First-principles data

At the r²SCAN level, ErZnAl (No. 194) shows a per-atom electron population of the occupied Er(5d) states of 2.4, a barycentre of the filled part of the Er 5d band referenced to the Fermi energy of -2.04 eV, a per-atom electron population of the occupied Zn(3d) states of 9.9, a barycentre of the filled part of the Zn 3d band referenced to the Fermi energy of -7.37 eV, a per-atom electron population of the occupied Al(3p) states of 2.8 and a barycentre of the filled part of the Al 3p band referenced to the Fermi energy of -2.19 eV. At the r²SCAN level, Sc3Sn4 (No. 63) shows a per-atom electron population of the occupied Sc(3d) states of 1.9, a barycentre of the filled part of the Sc 3d band referenced to the Fermi energy of -1.54 eV, a per-atom electron population of the occupied Sn(5s) states of 1.4, a barycentre of the filled part of the Sn 5s band referenced to the Fermi energy of -7.41 eV, a per-atom electron population of the occupied Sn(5p) states of 3.0 and a barycentre of the filled part of the Sn 5p band referenced to the Fermi energy of -2.69 eV. At the r2SCAN+rVV10 level, C2H16N2Na4O16P4Zn (No. 2) shows a per-atom electron population of the occupied O(2p) states of 5.1, an O 2p-band center vs. VBM (occupied states) of -2.62 eV, a per-atom electron population of the occupied N(2p) states of 3.8, a N 2p-band center vs. VBM (occupied states) of -6.57 eV, a per-atom electron population of the occupied H(1s) states of 0.4 and a H 1s-band center vs. VBM (occupied states) of -6.42 eV. According to r²SCAN, YSc4In15 (No. 123) has a per-atom electron population of the occupied Y(4d) states of 2.4, a barycentre of the filled part of the Y 4d band referenced to the Fermi energy of -2.28 eV, a per-atom electron population of the occupied Sc(3d) states of 2.0, a barycentre of the filled part of the Sc 3d band referenced to the Fermi energy of -1.75 eV, a per-atom electron population of the occupied In(5s) states of 1.1 and a barycentre of the filled part of the In 5s band referenced to the Fermi energy of -5.66 eV. According to r²SCAN, Sr6TiIr2O12 (No. 12) has a per-atom electron population of the occupied Ti(3d) states of 2.1, a barycentre of the filled part of the Ti 3d band referenced to the Fermi energy of -4.68 eV, a per-atom electron population of the occupied Ir(5d) states of 6.7, a barycentre of the filled part of the Ir 5d band referenced to the Fermi energy of -3.94 eV, a per-atom electron population of the occupied O(2p) states of 5.1 and a barycentre of the filled part of the O 2p band referenced to the Fermi energy of -3.72 eV. At the r²SCAN level, Ho4Zn5Ge6 (No. 36) shows a per-atom electron population of the occupied Ho(5d) states of 2.3, a barycentre of the filled part of the Ho 5d band referenced to the Fermi energy of -3.21 eV, a per-atom electron population of the occupied Zn(3d) states of 9.9, a barycentre of the filled part of the Zn 3d band referenced to the Fermi energy of -8.08 eV, a per-atom electron population of the occupied Ge(4s) states of 1.5 and a barycentre of the filled part of the Ge 4s band referenced to the Fermi energy of -9.24 eV. According to r²SCAN, ZnSnP2O7 (P-1) has a per-atom electron population of the occupied P(3p) states of 1.1, a P 3p-band center vs. VBM (occupied states) of -6.90 eV, a per-atom electron population of the occupied O(2p) states of 5.1 and an O 2p-band center vs. VBM (occupied states) of -4.56 eV. According to r2SCAN+U, LaV(PO4)2 (C2/m) has a per-atom electron population of the occupied La(5d) states of 1.0, a La 5d-band center vs. VBM (occupied states) of -4.26 eV, a per-atom electron population of the occupied La(4f) states of 0.2, a La 4f-band center vs. VBM (occupied states) of -3.10 eV, a per-atom electron population of the occupied V(3d) states of 3.0 and a V 3d-band center vs. VBM (occupied states) of -2.32 eV. According to r2SCAN+rVV10, La2YBi3 (P-3m1) has a per-atom electron population of the occupied La(5d) states of 2.0, a per-atom electron population of the occupied La(4f) states of 0.2, a barycentre of the filled part of the La 4f band referenced to the Fermi energy of -1.25 eV, a per-atom electron population of the occupied Y(4d) states of 1.9, a per-atom electron population of the occupied Bi(6s) states of 1.6 and a barycentre of the filled part of the Bi 6s band referenced to the Fermi energy of -10.40 eV. According to r2SCAN+U, NaCoHP2O7 (No. 1) has a per-atom electron population of the occupied O(2p) states of 5.1 and an O 2p-band center vs. VBM (occupied states) of -3.67 eV. According to r2SCAN+rVV10, Ba3Ce2ThAs6 (No. 12) has a per-atom electron population of the occupied Ba(5p) states of 6.0, a Ba 5p-band center vs. VBM (occupied states) of -12.71 eV, a per-atom electron population of the occupied Ce(5d) states of 2.2, a per-atom electron population of the occupied Ce(4f) states of 1.0, a Ce 4f-band center vs. VBM (occupied states) of -0.45 eV and a per-atom electron population of the occupied Th(6d) states of 2.5. According to r²SCAN, La10Ga3Bi3 (No. 189) has a per-atom electron population of the occupied Ga(4p) states of 2.2, a barycentre of the filled part of the Ga 4p band referenced to the Fermi energy of -0.90 eV, a per-atom electron population of the occupied Bi(6s) states of 1.6, a barycentre of the filled part of the Bi 6s band referenced to the Fermi energy of -10.91 eV, a per-atom electron population of the occupied Bi(6p) states of 3.6 and a barycentre of the filled part of the Bi 6p band referenced to the Fermi energy of -2.54 eV.